{"compound": "cubic yttrium(III) oxide", "system": "Ge substitutional on Y, Y site type: 6 × O at mean 2.28 Å, spin polarization 0 μB at q = -1 and 1 μB at q = -2, metastable minimum used for q = -1", "method": "HISS", "remark": "this method missed its lab check", "ε(-1/-2) − E_v [eV]": 5.55, "E_c − ε(-1/-2) [eV]": 0.87}
{"compound": "3C-SiC", "space_group": "F-43m", "system": "Al on Si's site next to B on C's site, in its lowest form at each charge", "method": "r2SCAN", "remark": "not checked against measurements", "ε(0/-1) − E_v [eV]": 0.65, "rate of change with pressure of E_T − E_V for the (0/-1) level [meV/GPa]": 1, "pressure coefficient of E_C − ε(0/-1) [meV/GPa]": -4}
{"compound": "orthorhombic antimony(III) selenide", "space_group": "Pnma", "system": "W in an interstitial position", "method": "r²SCAN+rVV10 with HSE06 band edges", "remark": "a lower state may be missing; spin-orbit coupling matters here, and is left out; less sure for a partly filled d or f shell; a charge may not be stable", "ε(-3/-4) − E_v [eV]": 1.19, "E_c − ε(-3/-4) [eV]": 0.22}
{"compound": "InAl₃As₄", "space_group": "P4̄3m", "system": "Ti substitutional on Al, alloy with an ordered atomic arrangement", "method": "DD-RSH-CAM", "remark": "less sure for a partly filled d or f shell; this method missed its lab check", "ε(+1/0) − E_v [eV]": 0.31, "E_c − ε(+1/0) [eV]": 1.94, "ε(0/-1) − E_v [eV]": 1.55, "E_c − ε(0/-1) [eV]": 0.71}
{"compound": "single Ti adatom on 4% biaxially tensile-strained freestanding monolayer 2H-WSe₂", "method": "r²SCAN+rVV10 + SOC", "remark": "a shallow level, mostly set by the cell's size; depends on the cell's size; the same atoms are lower as another defect; such values missed their lab check", "ε(+1/0) − E_v [eV]": 0.58, "E_c − ε(+1/0) [eV]": 0.38, "charge-state transition energy E(+1/0) on the absolute vacuum scale [eV]": -4.68}
{"compound": "tetragonal germanium oxide", "system": "Sc substitutional on Ge, net spin moment: 1 μB for charge 0, 0 μB for charge -1", "method": "DD-r²SCAN", "ε(0/-1) − E_v [eV]": 0.91, "E_c − ε(0/-1) [eV]": 4.09}
{"compound": "Al₄Sb₃As", "space_group": "P4̄3m", "system": "Au in an interstitial position, alloy with an ordered atomic arrangement", "method": "DD-RSH-CAM", "remark": "a lower state may be missing; spin-orbit coupling matters here, and is left out; less sure for a partly filled d or f shell; a charge may not be stable; this method missed its lab check", "ε(+1/0) − E_v [eV]": 1.05, "E_c − ε(+1/0) [eV]": 0.42, "ε(0/-1) − E_v [eV]": 1.24, "E_c − ε(0/-1) [eV]": 0.23}
{"compound": "cubic gallium(III) phosphide", "system": "Si substitutional on Ga complexed with a missing Ga atom, lowest formation energy configuration for each q", "method": "DD-r²SCAN", "remark": "the spin is unsure; not checked against measurements", "ε(0/-1) − E_v [eV]": 0.63, "rate of change with pressure of E_T − E_V for the (0/-1) level [meV/GPa]": -14, "pressure coefficient of E_C − ε(0/-1) [meV/GPa]": -4}